Calculated properties

We ran r2SCAN+D3(BJ) on Cu2SiO3 in Cmc21 (+1.6% biaxial strain in the (100) plane, other dimensions held) and found that its wavenumber of the lowest-lying optical phonon at the Brillouin zone centre (negative if imaginary) is 58.24 1/cm. When rhombohedral Al₂Co₆Y₃Zr in R3m, no. 160 is calculated with r2SCAN meta-GGA, the theoretical band gap is 0.00 eV. When orthorhombic ordered Zn₀.₅Cd₀.₅At₂ in P222₁, no. 17 (+1.8% shear, axes [010] and [001]) is calculated with GGA-PBEsol, the wavenumber of the lowest-lying optical phonon at the Brillouin zone centre (negative if imaginary) is 17.12 1/cm. When orthorhombic Lu₃P₆YZr₂ in Amm2, no. 38 (-1.5% (010) biaxial strain) is calculated with r2SCAN meta-GGA, the wavenumber of the lowest-lying optical phonon at the Brillouin zone centre (negative if imaginary) is 82.37 1/cm.